According to r²SCAN, La2NiGa2 (space group C2/m, No. 12) has a modulus of rigidity of 14.3 GPa, a Young's modulus of 39.8 GPa, a Poisson ratio of 0.39, a crystal density of 6.59 g/cm3, a bulk modulus under hydrostatic loading of 58.1 GPa and an A^U of 5.6.
At the r²SCAN level, Mn3Pd5 (space group Cmmm) shows a modulus of rigidity of 63.2 GPa, a Young's modulus of 166 GPa, a Poisson ratio of 0.32, a crystal density of 9.75 g/cm3, a bulk modulus under hydrostatic loading of 149 GPa and an A^U of 1.1.
At the r2SCAN+U level, Sr2Ni(PO4)2 (space group P2_1/c, No. 14) shows a modulus of rigidity of 33.9 GPa, a Young's modulus of 88.7 GPa, a Poisson ratio of 0.31, a crystal density of 4.04 g/cm3, a bulk modulus under hydrostatic loading of 74.5 GPa and an A^U of 0.55.
According to r²SCAN, BaMg2PtAg (space group I4mm, No. 107) has a modulus of rigidity of 19.3 GPa, a Young's modulus of 51.3 GPa, a Poisson ratio of 0.33, a crystal density of 6.62 g/cm3, a bulk modulus under hydrostatic loading of 49.6 GPa and an A^U of 0.10.
At the r2SCAN+rVV10 level, Nb3S2 (space group I4/mmm, No. 139) shows a modulus of rigidity of 64.5 GPa, a Young's modulus of 154 GPa, a Poisson ratio of 0.19, a crystal density of 6.61 g/cm3, a bulk modulus under hydrostatic loading of 46.6 GPa and an A^U of 4.7.
According to r²SCAN, FeSeS (space group Pmn2_1, No. 31) has a modulus of rigidity of 116 GPa, a Young's modulus of 271 GPa, a Poisson ratio of 0.17, a crystal density of 6.18 g/cm3, a bulk modulus under hydrostatic loading of 138 GPa and an A^U of 0.21.
According to r2SCAN+rVV10, niobium(IV) telluride (NbTe2) (space group R3m, No. 160) has a modulus of rigidity of 23.2 GPa, a Young's modulus of 56.8 GPa, a Poisson ratio of 0.23, a crystal density of 6.98 g/cm3, a bulk modulus under hydrostatic loading of 29.2 GPa and an A^U of 1.7. Experimentally, NbTe2 (hexagonal) has a density of 7.6 g/cm³ (298 K).
According to r²SCAN, Sc2HfZn3 (space group P-3m1) has a modulus of rigidity of 51.9 GPa, a Young's modulus of 132 GPa, a Poisson ratio of 0.27, a crystal density of 7.08 g/cm3, a bulk modulus under hydrostatic loading of 95.1 GPa and an A^U of 1.8.
According to r2SCAN+rVV10, RhSeF (space group P3m1, No. 156) has a modulus of rigidity of 31.9 GPa, a Young's modulus of 81.1 GPa, a Poisson ratio of 0.27, a crystal density of 6.92 g/cm3, a bulk modulus under hydrostatic loading of 47.4 GPa and an A^U of 2.9.
According to r²SCAN, Bi4V2O11 (space group P1, No. 1) has a modulus of rigidity of 15.9 GPa, a Young's modulus of 40.1 GPa, a Poisson ratio of 0.26, a crystal density of 6.20 g/cm3, a bulk modulus under hydrostatic loading of 26.3 GPa and an A^U of 1.2.
According to r²SCAN, ZrB (space group R-3m) has a modulus of rigidity of 92.1 GPa, a Young's modulus of 231 GPa, a Poisson ratio of 0.25, a crystal density of 6.09 g/cm3, a bulk modulus under hydrostatic loading of 155 GPa and an A^U of 2.5. As measured, ZrB (NaCl type, Fm-3m) has a density of 6.5 g/cm³.
According to r²SCAN, Ag12Au3Sn (space group P4/mmm, No. 123) has a modulus of rigidity of 25.1 GPa, a Young's modulus of 69.8 GPa, a Poisson ratio of 0.39, a crystal density of 11.8 g/cm3, a bulk modulus under hydrostatic loading of 106 GPa and an A^U of 1.5.